First-principles data

formula & space group & case & theory & result \\
\hline
tetragonal CrAu$_{8}$ & I4/mmm & (100) surface plane, 8.6 Å film & r2SCAN meta-GGA & work function 4.98 eV \\
monoclinic TlZnCl$_{3}$ & Cc & V$_{Cl}^{×}$ (site 2 of 3), 30-atom cell, from the pure elements & PET-OMat-S (machine-learned potential) & formation energy 3.39 eV \\